First-principles data

* diffusion of the interstitial O along the coincidence interface of tetragonal WSi2(110) with Ta-terminated WC-type TaN(0001), lattices matched 4:9 by surface cells, in-plane rotation 0.2°, TaN lattice strained to fit by 3.1% and 2.3%: r²SCAN (remark: this method missed its lab check; an idealized interface) E_segr vs the same defect in bulk WSi₂ (<0 = bound) -4.42 eV